First-principles data

Crystal  Symmetry  Theory  Result
Ac2BiNiO6  C2/m  r²SCAN+U  electronic density of states at the Fermi level N(EF) 0.13 per eV per atom
LaAlSi  I4̄m2  r²SCAN  bulk modulus 81 GPa
FrSeF₆  R3̄m  r²SCAN shifted to the HSE06 gap  ordinary-ray index of refraction at a wavelength of 589 nm 1.41; nc(589 nm) 1.47
YZn₆Ga₂  P4/mmm  r²SCAN  interband ε2 at 0.5 eV 57; interband ε2 at 0.75 eV 44; interband ε2 at 1 eV 48; interband ε2 at 1.25 eV 45; interband ε2 at 1.5 eV 51; interband ε2 at 2 eV 26
SrPd₂Al₃  P6/mmm  r²SCAN  reflectance (λ = 450 nm) 48 %; reflectance (λ = 550 nm) 60 %; reflectance (λ = 633 nm) 65 %; reflectance (λ = 650 nm) 67 %
RbInO  Cmcm  r²SCAN  atomic volume 22.2 A^3/atom
RuP₃O₉  P1̄  r²SCAN  hole eff. mass (a direction) 4.8 m_0
RbS3  P-1  r²SCAN+rVV10  electron m* at 14° relative to the a–b plane normal 0.61 m_0; electron mass 6° off the [110] direction 1.4 m_0; electron mass 13° off the [11̄0] direction 5.3 m_0
HfZrZn₂  P4/mmm  r²SCAN  real dielectric function ε1(633 nm) 7.6; imaginary permittivity ε″ at 633 nm 27
Au₈Al₃  R3̄c  r²SCAN  Fermi-level DOS including spin-orbit effects 0.17 per eV per atom
Y₃RhIrPtZn₃  P6̄  r²SCAN  Rh–Zn nearest-neighbor distance 2.61 angstrom; Ir–Zn nearest-neighbor distance 2.74 angstrom; Pt–Zn nearest-neighbor distance 2.77 angstrom; Y–Ir nearest-neighbor distance 2.88 angstrom
Ba₄PtAg  P4/mmm  r²SCAN  reflectance (λ = 450 nm) 11 %; reflectance (λ = 550 nm) 42 %; reflectance (λ = 633 nm) 61 %; reflectance (λ = 650 nm) 64 %